Relaxed structures from a DFT study of one Ne atom in amorphous HfAl2O5

They can include metastable forms, forms that only their symmetry keeps from distorting, and reference structures, such as a clean host or a free molecule. Many lattices were held, and may come from another functional. Learned potentials proposed many of the starting structures, and made any amorphous part.

A cell of the film with one added Ne (28 Al, 14 Hf, 1 Ne and 70 O atoms), relaxed in r2SCAN+rVV10:
113
Lattice="10.7325 -0.2375 -0.228 -0.2311 10.6139 0.0199 -0.227 0.023 10.953" pbc="T T T"
O 9.509 0.035 0.015
Hf 3.842 6.492 -0.009
Al 9.082 7.189 0.085
O 4.533 4.723 0.341
Hf 8.836 2.022 0.384
Al 5.567 3.357 0.455
O 5.587 9.758 0.466
O 2.016 6.19 0.598
Hf 0.393 5.173 0.732
Al 6.234 8.147 0.749
O -0.198 8.671 0.662
Al 4.654 0.3 1.069
O 0.304 2.551 1.126
O 7.201 3.33 1.195
O 7.926 8.167 1.231
O 2.776 10.205 1.17
O 4.773 2.039 1.339
O 9.538 5.984 1.434
Al 8.089 4.888 1.589
O 4.996 7.211 1.569
Hf 9.502 9.675 1.742
Ne 2.567 7.968 1.938
O 8.591 0.985 2.139
O 0.733 0.162 2.397
Al 1.061 1.877 2.566
O 7.027 5.93 2.614
O 1.094 4.621 2.657
O 8.989 3.749 2.787
O 4.864 0.159 2.969
O 2.695 1.631 3.194
Al 4.516 2.121 3.221
Al 7.968 2.297 3.168
Hf 2.374 10.136 3.171
Al 5.303 6.555 3.263
O 4.221 3.982 3.405
Al 7.85 7.387 3.352
Al 2.671 4.895 3.548
O 9.114 8.655 3.455
O 6.318 2.499 3.725
O 3.466 6.46 3.668
O 6.22 8.177 3.655
O 1.275 8.618 3.834
O 0.119 2.363 3.939
Al -0.169 4.1 3.857
Al 5.238 9.546 4.156
O 3.61 9.04 4.502
O 8.431 1.511 4.741
O 8.678 6.627 4.768
Al 2.56 7.583 4.848
Al 5.429 4.003 4.851
O 5.703 5.807 4.927
O 1.058 6.521 4.941
Hf 10.44 7.968 4.932
Al 10.126 1.131 4.952
O 1.891 4.105 4.955
O 4.531 2.189 5.172
O 0.088 10.502 5.17
O 10.015 4.207 5.27
O 5.906 10.227 5.667
O 7.018 3.741 5.839
Hf 6.658 1.652 5.858
Al 0.737 5.29 6.147
Hf 8.454 5.195 6.181
Hf 2.897 3.003 6.298
O 3.424 6.963 6.393
O 4.426 4.326 6.483
O 1.426 8.663 6.489
O 10.55 1.522 6.628
Al 5.027 6.174 6.607
O 9.559 8.81 6.612
O 10.381 6.221 6.798
O 2.4 1.247 7.083
Al 5.723 9.24 7.139
O 6.151 7.568 7.152
Hf 0.55 10.444 7.191
O 8.051 1.125 7.43
O 1.524 4.329 7.359
O 5.579 2.069 7.536
Al 9.38 2.261 7.704
O 8.932 3.917 7.899
O 4.186 9.139 7.926
O 8.154 6.201 7.981
Hf 2.593 7.961 8.045
Al 5.101 3.74 8.211
O 5.656 5.425 8.213
Hf 9.813 7.583 8.225
O 3.353 3.097 8.564
O 2.018 10.042 8.614
O 6.26 10.09 8.632
Al 2.953 1.143 8.824
O 10.268 9.792 8.763
Al 2.246 4.497 8.915
Al 6.664 6.809 8.89
O 3.012 6.066 8.992
Al 5.953 1.363 9.114
O 0.914 7.909 9.217
Hf 8.31 10.391 9.153
O 9.812 1.773 9.332
Al 8.643 4.971 9.36
O 8.202 8.281 9.451
O 4.418 0.615 9.735
O 5.733 3.071 9.734
Al 4.701 9.392 9.678
O 9.932 6.138 9.889
O 5.517 7.699 10.003
O 7.332 1.188 10.138
O 1.097 4.02 10.13
O 1.741 1.166 10.154
O 3.121 8.53 10.217
Al 0.575 2.38 10.401
O 7.457 5.935 10.435
Hf 1.225 9.552 10.469
O 9.098 3.921 10.751

A cell of the film with one added Ne (28 Al, 14 Hf, 1 Ne and 70 O atoms), relaxed in r2SCAN+rVV10:
113
Lattice="10.4811 0.2632 -0.0373 0.2635 10.5905 -0.1359 -0.0382 -0.1349 10.8374" pbc="T T T"
O 6.554 5.874 0.042
Hf 4.694 6.86 0.006
Hf 4.43 10.185 0.055
O 3.796 1.792 0.303
O 7.99 1.819 0.419
O 8.653 7.118 0.402
O 5.811 8.59 0.396
O 8.762 10.02 0.687
O 5.514 3.453 0.779
O 2.553 3.894 0.848
O 3.296 8.447 0.771
Al 9.629 8.474 0.912
Al 1.744 5.49 1.146
Ne 1.23 10.146 1.2
O 5.853 0.271 1.359
Hf 1.946 1.996 1.364
O 10.204 2.347 1.476
O 0.153 5.087 1.483
Al 7.564 6.279 1.471
O 7.96 4.546 1.703
Al 9.692 4.034 1.825
O 4.463 6.331 1.981
O 3.264 0.506 2.082
Al 6.298 9.156 2.064
Hf 5.103 1.908 2.219
Hf 8.447 0.843 2.311
Al 3.344 7.837 2.449
O 7.136 7.596 2.538
O 2.082 6.505 2.612
O 9.823 8.378 2.748
O 7.017 2.279 3.014
O 4.754 8.898 2.997
O 7.561 10.022 3.123
O 10.121 0.328 3.303
O 3.972 3.443 3.274
Al 4.661 5.14 3.266
O 1.626 2.008 3.407
O 2.29 9.002 3.363
O 9.38 3.67 3.508
Al 3.722 10.28 3.514
Al 7.614 3.871 3.607
O 6.328 5.106 3.789
Al 8.254 8.238 3.759
Al 0.585 8.84 3.865
O 4.966 0.775 4.016
Al 1.812 5.99 4.278
Al 2.537 3.16 4.386
O 1.217 4.363 4.431
Al 0.802 0.786 4.539
O 3.59 5.641 4.631
O 8.567 6.681 4.639
O 2.598 0.436 5.059
Al 10.043 3.879 5.128
O 0.817 7.208 5.115
O 7.838 9.134 5.263
Hf 6.419 0.296 5.382
O 8.023 4.149 5.425
O 0.493 9.802 5.391
Al 7.036 5.797 5.54
O 0.078 1.958 5.622
O 7.948 1.5 5.738
O 5.928 7.191 5.894
Al 9.694 6.683 6.045
O 3.091 3.318 6.109
Al 4.094 4.804 6.157
O 5.787 4.562 6.364
O 5.288 9.717 6.416
Al 3.6 10.36 6.356
O 10.288 5.062 6.477
O 2.908 8.757 6.544
O 5.582 1.689 6.757
Al 1.112 8.611 6.753
O 9.867 8.188 7.04
Hf 9.57 1.033 7.122
Hf 7.056 3.117 7.056
O 8.08 6.468 7.054
Hf 7.586 8.499 7.131
Hf 4.58 7.743 7.24
O 3.538 5.994 7.26
O 7.92 10.475 7.535
O 8.993 2.904 7.617
O 3.128 0.858 7.84
Al 2.545 2.82 7.777
O 0.831 10.067 7.807
O 0.931 2.084 8.086
Al 4.967 1.383 8.424
Hf 10.277 4.278 8.413
O 1.461 7.452 8.383
O 1.806 4.366 8.511
O 6.22 7.623 8.497
O 7.302 4.556 8.735
O 3.99 2.825 8.839
Al 1.595 0.516 8.935
Al 2.711 5.88 8.87
Al 10.229 7.884 8.888
O 9.768 6.148 9.019
O 6.612 2.102 9.078
O 8.492 8.535 9.112
O 3.781 7.593 9.209
O 9.253 0.874 9.265
Hf 7.733 6.481 9.306
O 5.615 10.531 9.301
Hf 7.774 10.644 9.672
O 4.172 5.065 9.827
O 2.699 9.869 9.769
Al 2.141 8.146 10.082
O 9.347 3.628 10.216
O 1.059 1.35 10.453
Al 3.966 3.429 10.538
Hf 7.172 3.518 10.497
Al 9.767 1.935 10.571
O 2.19 6.307 10.605
O 0.365 8.216 10.551

A cell of the film with one added Ne (28 Al, 14 Hf, 1 Ne and 70 O atoms), relaxed in r2SCAN+rVV10:
113
Lattice="10.4811 0.2632 -0.0373 0.2635 10.5905 -0.1359 -0.0382 -0.1349 10.8374" pbc="T T T"
Hf 4.714 6.901 -0.01
O 6.574 5.909 0.063
Hf 4.37 10.242 0.078
O 3.816 1.816 0.271
O 7.924 1.77 0.37
O 5.797 8.624 0.383
O 8.772 7.038 0.483
O 8.674 9.99 0.686
O 5.611 3.439 0.753
O 3.267 8.458 0.76
O 2.952 3.982 0.863
Al 9.615 8.51 0.924
Al 1.918 5.389 1.147
Hf 1.921 2.234 1.344
O 5.812 0.283 1.384
O 0.717 4.175 1.437
O 10.055 2.112 1.496
Al 7.568 6.274 1.496
O 8.051 4.555 1.687
Al 9.682 3.827 1.815
O 4.412 6.348 1.971
O 3.183 0.575 2.056
Al 6.266 9.172 2.058
Hf 5.07 1.937 2.195
Hf 8.425 0.832 2.279
Al 3.291 7.84 2.429
O 7.117 7.607 2.535
O 1.999 6.467 2.597
Ne 9.987 6.06 2.838
O 9.767 8.442 2.762
O 7.015 2.283 2.996
O 4.705 8.92 2.967
O 7.515 10.024 3.144
O 10.148 0.312 3.273
O 3.984 3.467 3.319
Al 4.665 5.161 3.26
O 2.246 8.996 3.337
O 1.601 2.065 3.401
O 9.384 3.613 3.522
Al 3.674 10.313 3.466
Al 7.616 3.855 3.622
O 6.35 5.122 3.745
Al 8.203 8.287 3.78
Al 0.533 8.949 3.814
O 4.926 0.795 3.992
Al 1.822 6.016 4.319
Al 2.53 3.183 4.399
Al 0.79 0.831 4.511
O 1.213 4.391 4.481
O 3.603 5.686 4.625
O 8.522 6.746 4.706
O 2.56 0.442 5.035
Al 10.043 3.877 5.148
O 0.807 7.191 5.182
O 7.811 9.177 5.286
Hf 6.375 0.308 5.358
O 8.031 4.168 5.42
O 0.451 9.814 5.389
O 0.073 1.959 5.64
Al 7.042 5.815 5.562
O 7.924 1.503 5.743
O 5.94 7.216 5.921
O 3.094 3.344 6.113
Al 9.702 6.695 6.076
Al 4.099 4.829 6.156
O 5.794 4.578 6.349
Al 3.556 10.372 6.339
O 5.249 9.741 6.403
O 10.265 5.057 6.506
O 2.888 8.762 6.534
O 5.565 1.704 6.727
Al 1.092 8.614 6.736
Hf 7.056 3.108 7.046
Hf 9.551 1.007 7.114
O 8.08 6.458 7.098
O 9.84 8.209 7.07
Hf 7.579 8.483 7.13
O 3.523 6.025 7.244
Hf 4.565 7.772 7.252
O 8.992 2.881 7.63
O 7.891 10.456 7.552
O 3.12 0.88 7.828
Al 2.552 2.845 7.779
O 0.852 10.095 7.779
O 0.938 2.112 8.115
Al 4.959 1.378 8.391
Hf 10.279 4.265 8.429
O 1.442 7.473 8.401
O 1.81 4.383 8.519
O 6.207 7.62 8.518
O 7.346 4.557 8.735
O 4.032 2.856 8.788
Al 1.587 0.544 8.942
Al 2.713 5.901 8.87
Al 10.222 7.896 8.916
O 6.612 2.114 9.029
O 9.782 6.146 9.053
O 3.75 7.608 9.211
O 8.477 8.512 9.15
O 9.253 0.812 9.259
Hf 7.742 6.478 9.317
O 5.589 10.553 9.31
Hf 7.728 10.618 9.664
O 4.237 5.122 9.763
O 2.675 9.889 9.762
Al 2.121 8.17 10.095
O 9.373 3.568 10.258
O 1.072 1.387 10.492
Al 4.117 3.455 10.469
Hf 7.228 3.489 10.467
Al 9.761 1.845 10.566
O 2.14 6.287 10.607
O 0.361 8.289 10.582

A cell of the film with one added Ne (28 Al, 14 Hf, 1 Ne and 70 O atoms), relaxed in r2SCAN+rVV10:
113
Lattice="10.4811 0.2632 -0.0373 0.2635 10.5905 -0.1359 -0.0382 -0.1349 10.8374" pbc="T T T"
Hf 4.847 6.901 0.038
Hf 4.351 10.301 0.012
O 6.761 5.79 0.165
O 5.882 8.656 0.335
O 7.892 1.794 0.391
O 5.439 2.877 0.377
O 8.851 7.136 0.428
O 3.343 8.475 0.709
O 8.764 10.08 0.737
O 2.988 3.86 0.895
Al 9.698 8.584 0.943
Al 1.963 5.339 1.097
Hf 1.776 2.173 1.24
O 0.675 4.19 1.27
O 5.77 0.342 1.361
O 9.987 2.346 1.618
Al 7.826 6.337 1.56
Ne 5.863 4.496 1.814
O 3.278 0.748 1.933
O 4.437 6.42 2.03
Al 6.307 9.245 2.021
Hf 5.157 1.991 2.336
O 8.49 4.879 2.284
Hf 8.504 0.953 2.357
Al 3.301 7.888 2.376
Al 10.124 3.98 2.543
O 1.991 6.54 2.452
O 7.16 7.673 2.499
O 9.805 8.379 2.769
O 4.715 8.998 2.894
O 7.009 2.462 2.983
O 7.527 10.118 3.154
O 10.155 0.28 3.321
O 2.248 9.05 3.255
O 1.575 2.011 3.356
O 4.021 3.545 3.375
Al 4.651 5.281 3.393
Al 3.675 10.379 3.369
Al 7.686 4.004 3.702
Al 8.244 8.276 3.774
O 9.339 3.233 3.915
O 1.112 4.425 3.912
O 6.316 5.233 3.933
Al 0.573 8.845 3.879
O 4.951 0.808 3.986
Al 1.733 6.031 4.121
Al 2.434 3.255 4.267
Al 0.812 0.768 4.56
O 3.464 5.746 4.644
O 8.526 6.734 4.704
O 2.594 0.413 4.976
O 0.759 7.165 5.021
O 7.863 9.169 5.274
Hf 6.421 0.28 5.357
O 0.505 9.748 5.437
O 7.914 4.23 5.517
Al 6.988 5.849 5.599
O 7.938 1.526 5.739
Al 9.614 3.489 5.659
O 0.219 1.802 5.833
O 2.885 3.413 6.016
Al 9.766 6.624 6.009
O 5.983 7.278 5.984
Al 3.971 4.834 6.152
Al 3.565 10.369 6.295
O 5.664 4.583 6.35
O 10.365 4.974 6.433
O 5.256 9.758 6.414
O 5.532 1.694 6.627
O 2.907 8.768 6.563
Al 1.132 8.673 6.864
Hf 6.923 3.146 7.043
O 8.137 6.403 7.108
O 9.906 8.144 7.052
Hf 7.653 8.415 7.111
Hf 9.516 0.927 7.213
O 3.558 6.055 7.273
Hf 4.592 7.803 7.31
O 9.046 2.983 7.413
O 7.899 10.398 7.528
O 3.104 0.918 7.746
Al 2.549 2.803 7.715
O 0.851 10.155 7.879
Al 4.922 1.348 8.284
O 0.981 2.158 8.362
O 1.481 7.518 8.405
O 4.154 2.958 8.54
Hf 10.359 4.266 8.456
O 1.899 4.384 8.531
O 6.276 7.581 8.555
O 7.201 4.563 8.661
O 6.664 2.049 8.876
Al 2.848 5.851 8.918
Al 10.269 7.884 8.941
O 9.837 6.132 9.045
Al 1.655 0.596 9.125
O 8.531 8.513 9.14
O 9.12 0.934 9.242
O 3.835 7.513 9.248
Hf 7.808 6.434 9.334
O 5.596 10.584 9.275
O 2.748 9.771 9.645
Hf 7.723 10.573 9.678
O 4.311 5.056 9.891
O 9.222 3.566 10.071
Al 2.17 8.118 10.081
Al 3.954 3.299 10.304
Hf 7.103 3.393 10.304
O 3.144 1.565 10.445
O 2.172 6.252 10.576
O 0.427 8.295 10.588
O 0.757 1.007 10.67
Al 9.604 1.928 10.666

A cell of the film (28 Al, 14 Hf and 70 O atoms), relaxed in r2SCAN+rVV10:
112
Lattice="10.4811 0.2632 -0.0373 0.2635 10.5905 -0.1359 -0.0382 -0.1349 10.8374" pbc="T T T"
Hf 4.841 6.899 -0.008
Hf 4.401 10.237 0.069
O 3.823 1.811 0.227
O 6.747 5.811 0.18
O 5.891 8.628 0.347
O 7.954 1.82 0.412
O 8.854 7.094 0.457
O 3.337 8.447 0.712
O 8.759 10.065 0.733
O 5.621 3.441 0.75
O 2.915 3.988 0.758
Al 9.688 8.563 0.939
Al 1.869 5.396 1.033
O 5.831 0.294 1.343
Hf 1.927 2.231 1.319
O 0.668 4.194 1.343
O 10.079 2.261 1.596
Al 7.798 6.286 1.59
O 4.42 6.342 1.934
O 3.19 0.582 2.042
Al 6.337 9.202 2.037
Hf 5.069 1.935 2.187
O 8.454 4.765 2.209
Hf 8.507 0.961 2.358
O 1.967 6.529 2.43
Al 3.321 7.835 2.374
O 7.169 7.642 2.516
Al 10.121 3.902 2.559
O 9.816 8.347 2.767
O 4.745 8.929 2.899
O 6.954 2.339 2.966
O 3.887 3.441 3.229
Al 4.609 5.125 3.201
O 7.563 10.075 3.152
O 10.186 0.237 3.289
O 2.294 8.954 3.333
O 1.523 2.035 3.391
Al 3.696 10.293 3.439
Al 7.6 3.89 3.613
O 6.254 5.106 3.77
Al 8.244 8.293 3.777
Al 0.58 8.845 3.844
O 9.262 3.118 3.864
O 4.946 0.78 3.976
O 1.044 4.416 3.972
Al 1.711 6.015 4.1
Al 2.39 3.26 4.302
Al 0.8 0.751 4.546
O 3.468 5.647 4.527
O 8.502 6.715 4.666
O 2.577 0.412 4.997
O 0.776 7.138 5.072
Hf 6.386 0.301 5.341
O 7.836 9.179 5.294
O 0.49 9.722 5.408
O 7.854 4.196 5.451
Al 6.971 5.834 5.532
Al 9.536 3.445 5.615
O 7.905 1.529 5.759
O 0.145 1.769 5.797
O 5.956 7.257 5.931
O 2.926 3.413 6.031
Al 9.724 6.599 5.995
Al 3.976 4.875 6.087
O 5.658 4.594 6.348
Al 3.559 10.386 6.316
O 10.29 4.937 6.395
O 5.25 9.764 6.399
O 2.901 8.784 6.562
O 5.528 1.701 6.725
Al 1.113 8.611 6.78
O 9.874 8.127 7.037
Hf 6.906 3.17 7.094
O 8.105 6.405 7.074
Hf 7.652 8.425 7.126
Hf 9.481 0.927 7.201
O 3.521 6.095 7.2
Hf 4.597 7.816 7.275
O 8.998 2.974 7.415
O 7.928 10.422 7.586
Al 2.545 2.845 7.742
O 3.086 0.902 7.799
O 0.802 10.085 7.838
O 0.95 2.153 8.224
Al 4.928 1.35 8.384
Hf 10.342 4.281 8.406
O 1.476 7.521 8.377
O 1.862 4.424 8.459
O 6.266 7.574 8.539
O 4.046 2.873 8.74
O 7.242 4.572 8.709
Al 2.792 5.912 8.85
Al 10.266 7.897 8.919
Al 1.564 0.552 8.975
O 6.606 2.114 9.029
O 9.828 6.146 9.02
O 3.815 7.598 9.216
O 8.529 8.51 9.152
O 9.214 0.938 9.29
O 5.611 10.541 9.292
Hf 7.805 6.459 9.355
O 2.72 9.895 9.728
Hf 7.755 10.619 9.723
O 4.322 5.135 9.756
O 9.31 3.597 10.087
Al 2.169 8.169 10.068
Al 4.135 3.455 10.437
Hf 7.228 3.48 10.429
O 2.137 6.294 10.518
O 1.021 1.318 10.553
O 0.416 8.32 10.57
Al 9.738 1.969 10.665

A cell of the film with one added Ne (28 Al, 14 Hf, 1 Ne and 70 O atoms), relaxed in r2SCAN+rVV10:
113
Lattice="10.9359 -0.1394 -0.2525 -0.1407 10.7246 0.3074 -0.2555 0.3071 10.7412" pbc="T T T"
Al 6.715 0.949 -0.021
O 10.379 3.664 0.226
O 5.222 9.018 0.217
O 7.556 10.205 0.161
O 8.751 7.692 0.304
O 2.894 8.622 0.283
O 5.916 6.624 0.36
O 10.099 10.078 0.378
O 8.131 1.77 0.644
Hf 8.266 3.829 0.579
Al 4.278 7.528 0.582
Hf 0.979 0.603 0.837
Hf 10.705 8.167 0.794
Al 3.916 10.093 0.849
O 5.236 0.73 0.885
Al 9.001 0.226 0.982
O 1.034 6.721 1.082
Al 3.403 3.31 1.44
O 2.15 4.621 1.433
O 1.931 2.198 1.576
O 4.924 4.639 1.809
O 7.614 5.415 1.771
O 10.502 1.159 1.877
Al 8.329 7.008 1.861
O 0.989 9.511 2.078
Hf 0.335 3.386 2.321
Al 5.936 6.224 2.253
O 4.4 7.226 2.344
O 9.228 3.452 2.374
Al 4.802 0.833 2.609
Al 1.908 6.002 2.627
O 9.886 7.183 2.605
O 7.005 7.804 2.638
O 3.466 10.218 2.674
O 4.207 2.469 2.833
O 8.533 10.297 2.88
O 0.468 5.189 3.322
O 2.159 7.604 3.533
Al 2.047 9.371 3.451
O 6.117 0.299 3.587
Al 5.044 3.916 3.655
Al 8.355 3.332 3.838
O 3.198 5.25 3.776
Hf 10.254 0.511 3.938
O 6.619 3.054 3.91
Al 10.148 5.945 3.879
O 5.849 5.689 4.074
O 0.317 2.597 4.23
Hf 7.44 9.212 4.207
Hf 4.007 7.211 4.402
O 8.613 1.707 4.546
O 8.718 4.968 4.451
O 1.167 10.382 4.584
Al 6.843 1.371 4.801
O 8.254 7.441 4.997
O 5.64 8.332 5.01
Al 7.336 5.956 5.094
O 9.323 9.559 5.056
O 4.317 3.531 5.339
Al 2.997 4.677 5.439
O -0.116 6.764 5.612
Al 9.819 8.057 5.846
O 3.155 8.669 5.755
Al 0.881 2.637 5.927
O 2.423 1.808 6.018
O 1.377 4.436 6.043
O -0.026 1 6.147
O 3.477 6.193 6.143
O 6.982 10.388 6.086
O 4.163 0.234 6.207
O 6.178 1.865 6.406
Al 4.244 2.033 6.367
Ne 8.149 3.562 6.437
Hf 1.853 10.454 6.561
Hf 5.187 9.391 6.706
O 7.08 5.737 6.816
Al 0.554 5.76 6.936
O 0.299 9.057 6.966
Al 2.986 7.565 7.308
O 9.278 7.597 7.55
O 10.075 5.142 7.616
Hf 7.435 0.77 7.688
Al 10.538 1.012 7.716
O 0.497 2.792 7.711
O 4.762 7.63 7.739
O 3.86 2.567 8.046
Al 5.835 6.275 7.98
O 8.994 2.055 8.112
Al 8.46 6.091 8.095
O 1.648 6.596 8.1
O 1.323 0.374 8.218
Al 10.217 8.936 8.164
O 2.753 9.163 8.161
O 9.221 10.364 8.226
O 6.276 9.79 8.469
O 5.052 4.983 8.828
O 7.115 7.071 8.914
Hf 10.102 3.568 8.951
O 6.184 1.768 9.067
Hf 2.115 2.417 9.11
Al 5.081 3.213 9.229
O 8.4 4.77 9.37
O 1.248 4.258 9.528
Al 1.889 9.727 9.58
O 0.302 8.767 9.829
O 0.177 1.872 9.903
Hf 6.698 8.675 10.144
Hf 1.55 6.063 10.214
O 2.515 0.608 10.353
O 3.605 3.361 10.444
O 3.427 6.354 10.454
O 6.103 3.837 10.689
Al 4.942 5.257 10.697

A cell of the film with one added Ne (28 Al, 14 Hf, 1 Ne and 70 O atoms), relaxed in r2SCAN+rVV10:
113
Lattice="10.9359 -0.1394 -0.2525 -0.1407 10.7246 0.3074 -0.2555 0.3071 10.7412" pbc="T T T"
Al 6.703 0.949 -0.032
O 6.343 3.517 -0.038
O 10.349 3.638 0.212
O 5.231 9.027 0.218
O 7.54 10.205 0.18
O 8.739 7.736 0.337
O 2.908 8.635 0.275
O 5.935 6.635 0.371
O 10.069 10.073 0.414
Hf 8.254 3.812 0.579
Al 4.291 7.541 0.589
O 8.113 1.764 0.654
Hf 0.941 0.617 0.809
Hf 10.718 8.185 0.819
Al 3.911 10.1 0.847
O 5.223 0.742 0.875
Al 8.97 0.219 1.008
O 1.109 6.766 1.109
Al 3.395 3.298 1.434
O 2.155 4.623 1.433
O 1.908 2.204 1.551
O 4.93 4.646 1.816
O 7.627 5.422 1.775
O 10.487 1.16 1.882
Al 8.327 7.023 1.877
O 1.004 9.54 2.067
Hf 0.316 3.386 2.316
Al 5.942 6.229 2.265
O 9.217 3.455 2.383
O 4.406 7.234 2.352
Al 4.806 0.836 2.604
Al 1.916 6.019 2.637
O 9.892 7.175 2.615
O 7.005 7.804 2.667
O 3.481 10.217 2.677
O 4.201 2.47 2.828
O 8.527 10.298 2.911
O 0.468 5.192 3.313
Al 2.054 9.387 3.443
O 6.117 0.302 3.586
Al 5.055 3.916 3.646
O 2.163 7.625 3.551
O 3.197 5.271 3.778
Hf 10.256 0.501 3.943
O 6.629 3.05 3.892
Al 8.37 3.317 3.864
Al 10.15 5.932 3.896
O 5.858 5.681 4.078
O 0.308 2.596 4.22
Hf 7.437 9.199 4.234
Hf 4.007 7.223 4.413
O 8.743 4.926 4.515
O 8.618 1.703 4.578
O 1.163 10.375 4.583
Al 6.842 1.38 4.794
O 8.256 7.41 5.013
O 5.644 8.329 5.035
Al 7.343 5.914 5.104
O 9.319 9.545 5.074
O 4.322 3.542 5.327
Al 3.003 4.686 5.435
O -0.097 6.765 5.614
O 3.166 8.675 5.777
Al 0.896 2.638 5.907
Al 9.828 8.044 5.859
O 2.439 1.806 5.968
O 1.383 4.438 6.028
O -0.003 0.993 6.135
O 6.97 10.402 6.09
O 3.478 6.198 6.153
O 4.176 0.241 6.252
O 6.184 1.907 6.388
Al 4.245 2.045 6.358
Hf 1.864 10.453 6.56
Hf 5.182 9.385 6.733
O 7.067 5.653 6.815
Al 0.551 5.744 6.939
O 0.298 9.064 6.983
Al 2.982 7.555 7.33
O 10.038 5.102 7.556
O 9.284 7.579 7.558
Hf 7.429 0.803 7.652
Al 10.545 1.023 7.683
O 0.523 2.797 7.691
O 4.765 7.617 7.76
O 8.983 2.108 7.941
O 3.845 2.58 8.038
Al 8.438 6.034 8.043
Al 5.837 6.256 7.982
O 1.639 6.577 8.123
O 1.359 0.402 8.199
Al 10.201 8.948 8.17
O 2.753 9.154 8.172
O 9.22 10.39 8.23
O 6.293 9.795 8.469
O 5.049 4.98 8.842
Hf 10.069 3.55 8.91
O 7.132 7.047 8.902
O 6.181 1.775 9.057
Hf 2.105 2.417 9.101
Al 5.07 3.215 9.23
O 8.345 4.686 9.325
O 1.213 4.247 9.539
Al 1.889 9.745 9.581
O 0.29 8.852 9.85
O 0.115 1.844 9.852
Ne 10.045 6.427 9.867
Hf 6.704 8.678 10.139
Hf 1.593 6.028 10.258
O 2.495 0.619 10.359
O 3.589 3.362 10.439
O 3.46 6.359 10.46
Al 4.961 5.265 10.709

A cell of the film with one added Ne (28 Al, 14 Hf, 1 Ne and 70 O atoms), relaxed in r2SCAN+rVV10:
113
Lattice="10.9359 -0.1394 -0.2525 -0.1407 10.7246 0.3074 -0.2555 0.3071 10.7412" pbc="T T T"
Al 6.708 0.976 -0.027
O 10.364 3.618 0.23
O 7.531 10.218 0.183
O 8.744 7.692 0.309
O 2.902 8.611 0.259
O 5.232 9.003 0.254
O 5.927 6.616 0.371
O 10.056 10.07 0.403
Hf 8.269 3.831 0.6
Al 4.288 7.518 0.59
O 8.117 1.777 0.67
Hf 0.925 0.614 0.811
Hf 10.696 8.167 0.803
O 5.213 0.732 0.856
Al 3.894 10.078 0.862
Al 8.969 0.227 1.008
O 1.023 6.717 1.069
Al 3.391 3.297 1.433
O 2.148 4.62 1.44
O 1.907 2.199 1.548
O 4.929 4.637 1.821
O 7.621 5.416 1.799
O 10.481 1.159 1.893
Al 8.325 7.011 1.868
O 0.999 9.526 2.049
Hf 0.328 3.384 2.326
Al 5.942 6.223 2.269
O 9.226 3.464 2.399
O 4.406 7.224 2.351
Al 4.805 0.828 2.593
Al 1.896 6.005 2.629
O 9.881 7.18 2.618
O 7.005 7.808 2.645
O 3.48 10.201 2.684
O 4.202 2.461 2.821
O 8.528 10.3 2.906
O 0.458 5.193 3.322
Al 2.04 9.378 3.434
O 2.15 7.614 3.519
O 6.122 0.298 3.569
Al 5.06 3.906 3.639
O 3.187 5.273 3.777
Hf 10.254 0.502 3.948
O 6.632 3.043 3.89
Al 8.372 3.317 3.875
Al 10.138 5.935 3.899
O 5.861 5.677 4.085
O 0.319 2.59 4.227
Hf 7.44 9.194 4.213
Hf 3.998 7.218 4.399
O 8.743 4.92 4.536
O 8.62 1.704 4.587
O 1.153 10.366 4.578
Al 6.843 1.371 4.785
O 8.252 7.406 5.006
O 5.644 8.326 5.014
Al 7.344 5.909 5.124
O 9.315 9.543 5.065
O 4.321 3.533 5.313
Al 3.011 4.684 5.431
O -0.105 6.767 5.618
O 3.155 8.664 5.753
Al 0.905 2.637 5.914
Al 9.817 8.046 5.857
O 2.441 1.794 5.977
O 1.388 4.441 6.022
O -0.001 0.997 6.145
O 3.503 6.19 6.15
O 6.982 10.401 6.07
O 4.181 0.227 6.209
Al 4.243 2.04 6.345
O 6.182 1.894 6.383
Hf 1.855 10.44 6.554
Hf 5.213 9.388 6.7
O 7.092 5.663 6.843
Al 0.56 5.749 6.931
O 0.277 9.072 6.977
Al 2.991 7.553 7.31
Hf 7.458 0.819 7.647
O 10.076 5.152 7.612
O 9.26 7.609 7.559
Al 10.559 1.046 7.698
O 0.542 2.81 7.699
O 4.77 7.642 7.748
O 8.994 2.147 7.945
O 3.852 2.607 8.025
Al 5.84 6.274 7.981
Al 8.46 6.086 8.102
O 1.659 6.566 8.104
O 1.367 0.398 8.209
Al 10.185 8.961 8.166
O 2.694 9.123 8.152
O 9.229 10.418 8.238
O 6.342 9.793 8.452
Ne 4.344 0.207 8.815
O 5.048 5 8.839
Hf 10.09 3.577 8.932
O 7.114 7.075 8.909
O 6.24 1.823 9.053
Hf 2.115 2.416 9.116
Al 5.089 3.237 9.211
O 8.415 4.787 9.395
O 1.231 4.241 9.556
Al 1.858 9.718 9.579
O 0.114 1.848 9.847
O 0.269 8.802 9.836
Hf 6.7 8.687 10.147
Hf 1.56 6.048 10.219
O 2.451 0.6 10.4
O 3.607 3.353 10.438
O 3.434 6.343 10.47
O 6.107 3.842 10.692
Al 4.953 5.26 10.71
